First-principles data

At the RPBE level, tetragonal MgNb3Ru4 [I4/mmm] shows a H adsorption energy (RPBE) of -0.72 eV, a N adsorption energy (RPBE) of -1.50 eV and a DFT-RPBE ΔΔE_ads(H − N) of 0.784 eV. At the RPBE level, a (10-10) slab of hexagonal InMo3Se3 [P63/m] (remark: relaxed again to a volume 9% larger than its try's) shows a H adsorption energy (RPBE) of 0.35 eV, a RPBE adsorption energy of OH of -0.462 eV and a RPBE adsorption energy of H relative to that of OH of 0.81 eV. According to RPBE, a (112) slab of tetragonal Cu2BeGeSe4 [I-42m] (remark: relaxed again to a volume 8% larger than its try's) has a H adsorption energy (RPBE) of -0.36 eV. At the RPBE level, the (111) surface of Fe3Ni12Ge [Im-3m] shows a H adsorption energy (RPBE) of -0.55 eV, a RPBE adsorption energy of OH of -0.21 eV and a RPBE adsorption energy of H relative to that of OH of -0.34 eV. According to RPBE, a (010) slab of monoclinic Cu2CdSiTe3Se [Cm] (remark: relaxed again to a volume 9% larger than its try's) has a H adsorption energy (RPBE) of 0.54 eV. According to RPBE, a (101) slab of tetragonal NiAgIn4 [P4/mmm] (remark: relaxed again to a volume 9% larger than its try's) has a H adsorption energy (RPBE) of -0.009 eV, a RPBE adsorption energy of CO of -0.91 eV and a RPBE adsorption energy of H relative to that of CO of 0.90 eV. At the RPBE level, a (210) slab of tetragonal LaCu9Zn2 [I41/amd] shows a H adsorption energy (RPBE) of -0.282 eV, a RPBE adsorption energy of CO of -0.62 eV and a RPBE adsorption energy of H relative to that of CO of 0.34 eV. According to RPBE, a (110) slab of chalcopyrite BeSiAs2 has a H adsorption energy (RPBE) of -0.20 eV. At the RPBE level, a (111) slab of AuCu3-type LaPd3 shows a H adsorption energy (RPBE) of -0.547 eV, a RPBE adsorption energy of CO of -1.26 eV and a RPBE adsorption energy of H relative to that of CO of 0.71 eV. According to RPBE, a (11-21) slab of hexagonal U2Ru12Si7 [P-6] has a H adsorption energy (RPBE) of -0.75 eV, a RPBE adsorption energy of CO of -1.884 eV and a RPBE adsorption energy of H relative to that of CO of 1.13 eV. At the RPBE level, a (101) slab of orthorhombic BaInBi [Pnma] (remark: relaxed again to a b axis 9% longer than its try's) shows a H adsorption energy (RPBE) of -0.11 eV, a RPBE adsorption energy of OH of -1.28 eV and a RPBE adsorption energy of H relative to that of OH of 1.18 eV. At the RPBE level, a (0001) slab of alpha-Gd shows a H adsorption energy (RPBE) of -0.82 eV, a RPBE adsorption energy of OH of -2.16 eV and a RPBE adsorption energy of H relative to that of OH of 1.34 eV. According to RPBE, a (100) slab of A15 V3Pd has a H adsorption energy (RPBE) of -0.78 eV, a S adsorption energy (RPBE) of -3.153 eV and a DFT-RPBE ΔΔE_ads(H − S) of 2.38 eV. According to RPBE, the (130) surface of Ti3AsN [Cmcm] has a H adsorption energy (RPBE) of -1.072 eV. At the RPBE level, a (0001) slab of rhombohedral Pd2AgAu [R3m] shows a H adsorption energy (RPBE) of 0.35 eV. According to RPBE, a (100) slab of skutterudite RhAs3 has a H adsorption energy (RPBE) of -0.38 eV, a RPBE adsorption energy of CH3 of 0.08 eV and a RPBE adsorption energy of H relative to that of CH3 of -0.47 eV. At the RPBE level, the (111) surface of half-Heusler MgAuSn [F-43m] shows a H adsorption energy (RPBE) of 0.079 eV, a RPBE adsorption energy of CO of -0.33 eV and a RPBE adsorption energy of H relative to that of CO of 0.41 eV. At the RPBE level, a (11-20) slab of trigonal TmAgTe2 [P3m1] (remark: relaxed again to a volume 8% larger than its try's) shows a H adsorption energy (RPBE) of 1.07 eV. At the RPBE level, the (01-12) surface of FeCo3Al2 [P-3m1] (slab: large) shows a H adsorption energy (RPBE) of -0.64 eV, a N adsorption energy (RPBE) of -0.61 eV and a DFT-RPBE ΔΔE_ads(H − N) of -0.03 eV. According to RPBE, the (10-10) surface of Fe8Al [R-3] (slab: large) has a H adsorption energy (RPBE) of -0.607 eV. At the RPBE level, tetragonal Zr2N [P42/mnm] shows a H adsorption energy (RPBE) of -1.111 eV. According to RPBE, the (001) surface of YPt5As [P4/mmm] has a H adsorption energy (RPBE) of -0.29 eV, an O adsorption energy (RPBE) of 1.78 eV and a DFT-RPBE ΔΔE_ads(H − O) of -2.07 eV. According to RPBE, a (001) slab of tetragonal Ti4N5 [I4/m] has a H adsorption energy (RPBE) of -0.596 eV. According to RPBE, a (10-10) slab of hexagonal Li3PdCu3 [P63/m] (remark: relaxed again to a volume 8% larger than its try's) has a H adsorption energy (RPBE) of -0.29 eV, a S adsorption energy (RPBE) of -1.86 eV and a DFT-RPBE ΔΔE_ads(H − S) of 1.57 eV. According to RPBE, a (001) slab of monoclinic MgAg4In [C2/m] has a H adsorption energy (RPBE) of 0.21 eV. According to RPBE, a (11-23) slab of rhombohedral Hf3O [R-3c] has a H adsorption energy (RPBE) of -1.07 eV. According to RPBE, a (100) slab of cubic Mg3ZnTe4 [P-43m] has a H adsorption energy (RPBE) of 1.49 eV. At the RPBE level, monoclinic La4GeAsTe2 [P2/m] shows a H adsorption energy (RPBE) of 0.01 eV, a RPBE adsorption energy of OH of -1.15 eV and a RPBE adsorption energy of H relative to that of OH of 1.15 eV. According to RPBE, a (130) slab of orthorhombic Ti4SiN2 [Cmcm] has a H adsorption energy (RPBE) of -1.10 eV. At the RPBE level, the (001) surface of MnIr5 [C2/m] (slab: large) shows a H adsorption energy (RPBE) of -0.523 eV. According to RPBE, a (113) slab of monoclinic Ag8In3 [C2/m] (remark: relaxed again to a volume 8% larger than its try's) has a H adsorption energy (RPBE) of 0.29 eV. At the RPBE level, a (11-21) slab of hexagonal Ti2P [P-62m] shows a H adsorption energy (RPBE) of -1.18 eV, a RPBE adsorption energy of OH of -2.16 eV and a RPBE adsorption energy of H relative to that of OH of 0.99 eV.